Simulation summary

RhGa2 (P4/mmm) / optB88-vdW / E_form: -0.39 eV atom⁻¹